Within DFT (PBEsol), Au2Ag6As in Immm is found to have a volume of 16.9 Å³/atom.
W2MoTe6 in C2/m was studied in DFT-LDA (remark: doubtful: it includes the strain energy of another functional's geometry), where its E_form equals 0.02 eV per atom.
Pt5CrP in P4/mmm, No. 123 was studied in DFT-LDA, where its theoretical bandgap energy equals 0.00 eV.
SnMg6O8 in Fm-3m, No. 225 (under biaxial strain of -1.5% in the (001) plane) was studied in LAK, where its conduction-band effective mass equals 0.36 mₑ.
SnZnSSe in P63mc was studied in r2SCAN meta-GGA, where its conduction-band effective mass equals 0.86 mₑ.
K2Li2HfS4 in C2/m (on the lattice of K2Li2HfSe4) was studied in HISS, where its theoretical bandgap energy equals 3.15 eV.
Within DFT-LDA, K2Sb2TeSe3 in P1, No. 1 is found to have a theoretical bandgap energy of 1.10 eV.
Within PET-OMat-S (machine-learned potential), Y2SrS3 in Immm, No. 71 is found to have a shear modulus (VRH average) of 40.22 GPa, a Young's modulus E in the Hill approximation of 102.3 GPa, a relative energy E_rel vs. the P-3m1 (form 1) polymorph of 36.14 meV/atom, a Poisson's ratio (Voigt–Reuss–Hill average) of 0.273, a longitudinal sound velocity v_l (polycrystalline) of 5.424 km s⁻¹ and a polycrystalline transverse sound velocity of 3.034 km s⁻¹.
C5H3I2N in Fmm2 (+0.75% uniaxial strain along [100]) was studied in DD-RSH-CAM, where its theoretical minimum direct energy gap equals 5.923 eV.
VNa3SSe3 in R3m, No. 160 was studied in HSE06 hybrid DFT, where its volume equals 43.1 Å³/atom.
In2Ge2Te7 in C2/m was studied in DFT (PBEsol), where its E_form equals -0.01 eV per atom.
Within SevenNet-l3i5 (machine-learned potential), PbNb6S16 in Amm2 (remark: without LO-TO splitting) is found to have a highest Γ-point phonon frequency of 442 cm⁻¹.